With r2SCAN meta-GGA, we obtain for Ga₂TiV₃ in C2/m a worst-axis ρ_0λ of 47.7 ×10⁻¹⁶ Ω m².